First-principles data

Crystal	System	Method	Remark	Shift of the electron barrier (doped less clean) [eV]
interstitial O at the type-A CoSi2(111)/Si(111) interface	1.95×10¹⁴ per cm²	r2SCAN	a lone dopant may differ; an idealized interface; this method failed its lab check	-0.09